| formula | space group | case | method | remark | result |
|---|---|---|---|---|---|
| Y₃Zn₂Ga | P3̄m1, #164 | - | DFT (PBEsol) | - | enthalpy of formation -0.46 eV/atom |
| CrFeRhGe | F4̄3m, #216 | - | MACE-MPA-0 (machine-learned potential) | without LO-TO splitting | highest Γ-point phonon frequency 202 1/cm |
| Rb₂CdGeTe₄ | I4̄2m, #121 | - | TPSSh | - | computed E_gap 1.29 eV |
| CrFe₅Cu₂ | I4/mmm, #139 | - | PBEsol+SOC | doubtful | magnetic moment 1.22 μB/atom |
| Mg2MnCl6 | C2/m | spins alternating (001) planes | DFT-LDA | doubtful: it includes the strain energy of another functional's geometry | ΔE vs. FM start -0.65 meV per Mn atom |
| Na₅AgAs₂S₈ | Pm, #6 | uniaxial strain ε = +1.5% along [010] | DFT (PBEsol) | - | elastic strain energy 0.435 meV per atom; applied uniaxial stress (σ > 0 for tension) 0.452 GPa |
| Fe3Ir13 | Amm2 | - | DFT (PBEsol) | - | lowest optical-branch frequency at the BZ center (negative for an imaginary mode) 95.48 1/cm |
| Mg₂Ir₄InGe₃ | P4̄m2, #115 | - | PET-OMat-S (machine-learned potential) | - | Voigt–Reuss–Hill shear modulus 20.62 GPa; modulus of elasticity (Hill average) 58.84 GPa; C11 136.9 GPa; C12 127.2 GPa; C13 117.3 GPa; C33 230.9 GPa |
| FeGe₂SeTe₂ | Immm, #71 | - | r2SCAN meta-GGA | not the ground state | electronic DOS in a window of about ±0.2 eV centered on the Fermi energy 0.939 states/eV per atom; spin polarisation of the electronic states near the Fermi level -91.03 %; maximum spin magnetic moment on a single atom 3.400 μ_B |
| RbCaSbI₆ | P312, #149 | - | DFT-LDA | doubtful: it relaxed to a cell whose proportions differ from the given one's by over 8% | volume 42.9 Å³ per atom |
| FeNb₂S₆ | Cm, #8 | uniaxial strain ε = -0.8% along [010] | HSE06+D3 | - | distance from iron to the furthest atom in its first coordination sphere 2.302 angstrom; average Poisson strain 0.201 % |
| Hf₂FeIr₃ | Cmmm, #65 | - | PET-OMat-S (machine-learned potential) | - | bulk modulus B 186 GPa |
| Mg₃CuO₄ | Cmmm, #65 | - | r2SCAN meta-GGA | - | electronic DOS in a window of about ±0.2 eV centered on the Fermi energy 0.037 states/eV per atom; spin polarisation of the electronic states near the Fermi level -100 %; maximum spin magnetic moment on a single atom 0.686 μ_B |
| In₂CS | I4̄2d, #122 | uniaxial strain ε = +1.5% along [110] | DFT (PBEsol) | - | volume 20.5 Å³ per atom |
| HfTa₂WC₃ | R3m, #160 | - | PET-OMat-S (machine-learned potential) | - | volume 12.5 Å³ per atom |
| MgGa₂HfO₆ | R3, #146 | uniaxial strain ε = +1.5% along [0001] | r2SCAN meta-GGA | - | volume 10.6 Å³ per atom |
| HgSiSe | P3m1, #156 | - | DFT (PBEsol) | - | Debye characteristic temperature from elastic data 160.0 K |
| Ca₂SF₂ | P3̄m1, #164 | - | DFT (PBEsol) | - | computed E_gap 3.59 eV |
| Rb₃TaTe₄ | I4̄3m, #217 | ε_biax = +3.6% in the (001) plane | MS1 | - | computed minimum vertical band gap 1.635 eV |
| W₃CrO₁₂ | Cm, #8 | +3% biaxial strain parallel to (001), zero out-of-plane strain | DFT (PBEsol) | - | computed E_gap 1.34 eV |
| HgB₂C₈N₈ | P3̄m1, #164 | external pressure of 1.5 GPa | r²SCAN+rVV10 | - | electron band mass 1.20 mₑ |
| LiLuRhSb | F4̄3m, #216 | - | BLYP | - | lowest optical-branch frequency at the BZ center (negative for an imaginary mode) 116.1 1/cm |
| HfZrTa₆Ge₄ | Amm2, #38 | - | DFT (PBEsol) | - | electronic DOS in a window of about ±0.4 eV centered on the Fermi energy 0.412 states/eV per atom |
| Co2PdAl4 | Imm2 | - | HSE03 | - | electronic DOS in a window of about ±0.2 eV centered on the Fermi energy 0.359 states/eV per atom |
| Ba₂MnB₂O₆ | C2/m, #12 | opposite spins on successive (010) layers | HSE06 hybrid DFT | - | magnetic moment 0.00 μB/atom |
| Ca3LaRh4Sn8 | Cm | - | r2SCAN meta-GGA | - | volume 22.6 Å³ per atom |
| CuAgGa2S3Te | Cm | - | HSE06 hybrid DFT | - | electron band mass 0.16 mₑ |
| InPbSb | P6₃mc, #186 | ε_biax = +1.5% in the (0001) plane | r2SCAN meta-GGA | - | out-of-plane strain normal to (0001) -1.271 % |
| NbWAl₆ | Cmmm, #65 | - | DFT-LDA | - | electronic DOS in a window of about ±0.4 eV centered on the Fermi energy 0.357 states/eV per atom |
| Ba₂Sr₂SnS₅ | P1, #1 | P1 configuration, 50% heteroatomic pairs | PET-OMat-S (machine-learned potential) | doubtful: the cells may differ in a second way, such as a distortion that only some of them made, so their differences needn't come from the stated change | ΔE vs. Cm order -0.903 meV per atom |
| FeIr2Co | Pmmn | +1% biaxial strain in the (001) plane | r2SCAN meta-GGA | - | magnetic moment 1.04 μB/atom |
| Sr₂MgHg₃ | Cm, #8 | - | HSE06 hybrid DFT | - | volume 29.2 Å³ per atom |